Computed values

r2SCAN+rVV10 (on a learned potential's structures, which DFT didn't relax again where its forces were small, with any size correction from that potential's own relaxations) predicts that HgCd3Te4 (I-42m) (ion: Ag, by: interstitial, directions: 1) has an interstitial Ag migration barrier along the lowest-energy path of 0.14 eV.